DFT results

gaseous Sr(iPr-fmd)2, iPr-fmd: N,N'-diisopropylformamidinato by PBE0-D3(BJ) → μ 0.01 D, orbital energy of the HOMO -5.48 eV, calculated ε_LUMO − ε_HOMO 4.93 eV, zero-point energy (ZPE) 1128.5 kJ mol⁻¹, standard entropy S° at 298 K 715 J/(mol K), calculated harmonic wavenumber of the strongest IR absorption band 1615 cm^-1
gaseous Ga(HCOO)(CH3)2 by ωB97X-D3(BJ) → molecular dipole moment 0.29 D
gaseous [AlH2(NEtMe)]2 by PBE0-D3(BJ) → μ 0.62 D, orbital energy of the HOMO -7.42 eV, calculated ε_LUMO − ε_HOMO 7.22 eV, zero-point energy (ZPE) 664.2 kJ mol⁻¹, standard entropy S° at 298 K 490 J/(mol K), calculated harmonic wavenumber of the strongest IR absorption band 737 cm^-1
an isolated pair of neutral Li and Mn atoms, lowest electronic state found, positive if the Mn end is positive by scalar-relativistic r2SCAN → μ at 0.07 Å separation 1.14 D, μ at 0.1 Å separation 1.15 D, μ at 0.125 Å separation 1.10 D, μ at 0.15 Å separation 1.82 D, μ at 0.2 Å separation 1.79 D, μ at 0.25 Å separation 1.78 D
gaseous Be(OMe)2 by PBE0-D3(BJ) → μ 0.55 D, orbital energy of the HOMO -7.72 eV, calculated ε_LUMO − ε_HOMO 7.44 eV, zero-point energy (ZPE) 224.1 kJ mol⁻¹, standard entropy S° at 298 K 372 J/(mol K), calculated harmonic wavenumber of the strongest IR absorption band 1631 cm^-1
gaseous BHBr2, name: dibromoborane by ωB97M-V without VV10//ωB97X-D3(BJ) → molecular dipole moment 0.38 D
gaseous Mg(dmae)2, dmae: 2-dimethylaminoethoxo by PBE0-D3(BJ) → μ 4.44 D, orbital energy of the HOMO -6.09 eV, calculated ε_LUMO − ε_HOMO 5.69 eV, zero-point energy (ZPE) 759.6 kJ mol⁻¹, standard entropy S° at 298 K 515 J/(mol K), calculated harmonic wavenumber of the strongest IR absorption band 1165 cm^-1
gaseous Mo(OSi(OSiH3)3)(NH2)F4 by ωB97X-D3(BJ) → molecular dipole moment 4.20 D
gaseous FeOBr, name: bromooxoiron by ωB97M-V without VV10//ωB97X-D3(BJ) → molecular dipole moment 0.58 D
gaseous BiMe2Br by PBE0-D3(BJ) → μ 3.48 D, orbital energy of the HOMO -7.05 eV, calculated ε_LUMO − ε_HOMO 5.49 eV, zero-point energy (ZPE) 189.9 kJ mol⁻¹, standard entropy S° at 298 K 383 J/(mol K), calculated harmonic wavenumber of the strongest IR absorption band 484 cm^-1
gaseous MgH(OH), name: hydrido(hydroxo)magnesium by ωB97M-V without VV10//ωB97X-D3(BJ) → molecular dipole moment 0.53 D
gaseous AsH(SiH3), name: hydrido(silyl)arsenic by ωB97M-V without VV10//ωB97X-D3(BJ) → molecular dipole moment 0.22 D
single gas-phase pair of neutral Si and Mn atoms, lowest electronic state found, positive if the Mn end is positive by scalar-relativistic r2SCAN → μ at 0.45 Å separation 1.15 D, μ at 0.5 Å separation 0.23 D, μ at 0.6 Å separation 2.47 D, μ at 0.7 Å separation 0.80 D, μ at 0.8 Å separation 0.56 D, μ at 0.9 Å separation 1.90 D
gaseous RhO(OH)2, name: dihydroxooxorhodium by ωB97M-V without VV10//ωB97X-D3(BJ) → molecular dipole moment 2.57 D
gaseous La(vinyl)3 by PBE0-D3(BJ) → μ 2.37 D, orbital energy of the HOMO -6.38 eV, calculated ε_LUMO − ε_HOMO 5.00 eV, zero-point energy (ZPE) 312.8 kJ mol⁻¹, standard entropy S° at 298 K 447 J/(mol K), calculated harmonic wavenumber of the strongest IR absorption band 2843 cm^-1
gaseous SiF(NH2)3 by ωB97X-D3(BJ) → molecular dipole moment 2.21 D
an isolated pair of neutral S and Hf atoms, lowest electronic state found, positive if the Hf end is positive by scalar-relativistic r2SCAN → μ at 0.25 Å separation 4.89 D, μ at 0.3 Å separation 3.44 D, μ at 0.35 Å separation 0.78 D, μ at 0.4 Å separation -1.43 D, μ at 0.45 Å separation -1.02 D, μ at 0.5 Å separation 2.17 D
gaseous ReBr4, name: rhenium tetrabromide by ωB97M-V without VV10//ωB97X-D3(BJ) → molecular dipole moment 0.00 D
single gas-phase pair of neutral P and Xe atoms, lowest electronic state found, positive if the Xe end is positive by scalar-relativistic r2SCAN → μ at 2 Å separation 3.52 D, μ at 2.2 Å separation 3.51 D, μ at 2.4 Å separation 3.34 D, μ at 2.6 Å separation 1.63 D, μ at 2.8 Å separation 1.27 D, μ at 3 Å separation 0.91 D
gaseous Ru(OC6H5)Cp by ωB97X-D3(BJ) → molecular dipole moment 2.66 D
single gas-phase pair of neutral H and Cs atoms, lowest electronic state found, positive if the Cs end is positive by scalar-relativistic r2SCAN → μ at 0.05 Å separation 0.21 D, μ at 0.07 Å separation 0.06 D, μ at 0.1 Å separation 0.07 D, μ at 0.125 Å separation 0.11 D, μ at 0.15 Å separation 0.09 D, μ at 0.2 Å separation -0.41 D
gaseous Ru(CO)2, name: dicarbonylruthenium by ωB97M-V without VV10//ωB97X-D3(BJ) → molecular dipole moment 4.46 D
gaseous GaHEt2 by PBE0-D3(BJ) → μ 0.68 D, orbital energy of the HOMO -7.02 eV, calculated ε_LUMO − ε_HOMO 6.04 eV, zero-point energy (ZPE) 355.6 kJ mol⁻¹, standard entropy S° at 298 K 382 J/(mol K), calculated harmonic wavenumber of the strongest IR absorption band 1919 cm^-1
gaseous [In(OEt)]2 by PBE0-D3(BJ) → μ 0.10 D, orbital energy of the HOMO -5.72 eV, calculated ε_LUMO − ε_HOMO 4.66 eV, zero-point energy (ZPE) 365.7 kJ mol⁻¹, standard entropy S° at 298 K 477 J/(mol K), calculated harmonic wavenumber of the strongest IR absorption band 1132 cm^-1
gaseous HfH2, name: hafnium dihydride by ωB97M-V without VV10//ωB97X-D3(BJ) (remark: spin-contaminated) → molecular dipole moment 1.41 D
gaseous AlFI2 by ωB97X-D3(BJ) → molecular dipole moment 0.93 D
gaseous Ge(acac)2, acac: acetylacetonato by PBE0-D3(BJ) → μ 4.37 D, orbital energy of the HOMO -6.62 eV, calculated ε_LUMO − ε_HOMO 5.27 eV, zero-point energy (ZPE) 590.8 kJ mol⁻¹, standard entropy S° at 298 K 565 J/(mol K), calculated harmonic wavenumber of the strongest IR absorption band 1574 cm^-1
gaseous Ti(NEtMe), name: (ethylmethylamido)titanium by ωB97M-V without VV10//ωB97X-D3(BJ) (remark: a ground state's spin is unsure) → molecular dipole moment 0.43 D
single gas-phase pair of neutral Mg and Ba atoms, lowest electronic state found, positive if the Ba end is positive by scalar-relativistic r2SCAN → μ at 1.8 Å separation 5.82 D, μ at 2 Å separation 6.17 D, μ at 2.2 Å separation 6.41 D, μ at 2.4 Å separation 6.63 D, μ at 2.6 Å separation 6.88 D, μ at 2.8 Å separation 7.12 D
gaseous Zn(C2H5)Br by ωB97X-D3(BJ) → molecular dipole moment 2.51 D
gaseous HfH3Cl, name: chlorotrihydridohafnium by ωB97M-V without VV10//ωB97X-D3(BJ) → molecular dipole moment 0.41 D
gaseous F3NO, name: trifluoramine oxide by ωB97M-V without VV10//ωB97X-D3(BJ) → molecular dipole moment 0.15 D